Calculated properties

Q: What does DFT-r2SCAN give for the (111) surface of Ti₂NbZn in Fm-3m, cubic?
A: The work function is 3.87 eV.

Task: estimate the DFT-r2SCAN result for NbTc₂Ge in Fm-3m, cubic.
Answer: net magnetic moment 0.00 μB per atom

Q: What does DFT-r2SCAN give for the (130) surface of Zr₄CoN₂ in Cmcm, orthorhombic (remark: on (130), next to Co and Zr)?
A: The barrier to splitting adsorbed H2 in r2SCAN is 0.25 eV, the energy of H2's fragments side by side in r2SCAN is -2.05 eV and the transition-state energy for splitting H2 in r2SCAN is -0.03 eV.

Q: What does r2SCAN+rVV10 give for the (010) surface of Sc4As3S in Cmmm?
A: The surface energy is 0.90 J/m².

Q: What does r2SCAN+rVV10 give for the (001) surface of ordered Mg₀.₅Hg₀.₂₅Zn₀.₂₅Se in I-42m, tetragonal?
A: The surface energy is 0.67 J/m².

Task: estimate the the study of a defect (r2SCAN, against HSE06's band edges, with one trapped carrier's self-interaction removed) result for Cu in an interstitial position in wurtzite silicon carbide.
Answer: defect's formation energy in mid-gap, under the growth that favours it 5.22 eV and mid-gap cost of interstitial Cu from its element 5.22 eV

Task: estimate the DFT-r2SCAN result for the (10-14) surface of La₂MgNi₉ in R3m, rhombohedral.
Answer: surface energy 1.63 J/m²

Q: What does DFT-r2SCAN give for YRhGa₃Ge in I4mm, tetragonal?
A: The shear modulus is 45 GPa and the Young's modulus is 116 GPa.

Q: What does DFT-r2SCAN give for Hg₁₆Cd₁₅TcO₁₆Se₁₆ in P1, triclinic?
A: The net magnetic moment is 0.03 μB per atom.

Task: estimate the DFT-r2SCAN result for Sr15Ge16IrO48 in I-42m.
Answer: density 6.49 g/cm³, energy above competing phases 146 meV/atom and cohesive energy 5.21 eV/atom

Task: estimate the derived from HSE06, and from the study of doping limits (r2SCAN, against HSE06's band edges) result for ZnZrN₂ in Pna2₁, orthorhombic.
Answer: span between the two doping limits 0.99 eV

Q: What does DFT-r2SCAN give for Au₅Sn₂ in C2/c, monoclinic?
A: The density is 14.01 g/cm³, the energy above competing phases is 33 meV/atom, the cohesive energy is 3.42 eV/atom and the states at Fermi level is 0.29 per eV per atom.